Task: estimate the r2SCAN meta-GGA result for Cu4Au3Ga4 (space group P1).
Answer: states at the Fermi level 0.27 per eV per atom